Calculated properties

With r2SCAN meta-GGA, we obtain for triclinic AgSnF6 (space group P-1) a softest optical mode frequency at q = 0 (negative if unstable) of 84.32 cm-1.
With r2SCAN meta-GGA, we obtain for trigonal Ga2Al2N3Sb (space group P3m1) (at p = 5 GPa) a calculated VBM–CBM gap of 0.00 eV.
With mBJ, we obtain for Ag2ZnGeS2Se2 (space group Fmm2) (remark: doubtful) a directionally averaged hole effective mass (harmonic mean) of 0.922 m0.
Calculations on YScIn2N4 (space group P4mm) (-1% biaxial strain in the (001) plane) with HSE06 hybrid DFT yield a calculated direct gap Eg,dir of 1.676 eV, an E_strained − E_unstrained of 2.494 meV per atom and an average in-plane stress (tensile positive) of -3.183 GPa.